CH₄ adsorbed on the Ru(101̄5) surface by optB88-vdW//rev-vdW-DF2 (remark: the same calculation in rev-vdW-DF2 missed its lab check on binding energies) => harmonic free energy of adsorption at 10 Pa and 200 °C 0.61 eV, harmonic free energy of adsorption at 10 Pa and 300 °C 0.79 eV, harmonic free energy of adsorption at 10 Pa and 400 °C 0.97 eV
a-Si₃N₄ surface bearing 4.3 NH₂ groups and 4.3 NH groups per nm², MoO2Cl2 adsorbed on a full inhibitor layer of pinacolborane (bound by HBpin + H* → BC6H12O2* + H2; 1.7 per nm²), less one molecule per cell,, 1.16 nm² cell by transition-state theory on optB88-vdW//r²SCAN+rVV10 (remark: not checked against measurements; one patch of a glass that a learned potential made; the slab has a lower form; with estimated vibrations) => k_B T² d ln k_des/dT for molecular desorption at 400 °C 1.54 eV, log10 of the rate coefficient for molecular desorption in s⁻¹ at 250 °C 2.7, log10 of the rate coefficient for molecular desorption in s⁻¹ at 400 °C 6.0, log10 of the rate coefficient for molecular desorption in s⁻¹ at 550 °C 8.1
the gas-phase reaction HCl + Si(NH2)3 → H + SiCl(NH2)3, second reactant: a molecular model of a K centre, which is a threefold Si with an unpaired electron; surface modeled: silicon nitride by CCSD(T)//ωB97X-D3(BJ) (remark: not checked against measurements) => reaction enthalpy ΔH_r (298 K) -70.7 kJ mol⁻¹
CHCHCO adsorbed on the Co(0001) surface by r²SCAN+rVV10//rev-vdW-DF2 (remark: the same calculation in rev-vdW-DF2 missed its lab check) => formation energy relative to CH₄(g), H₂O(g) and H₂(g) 4.15 eV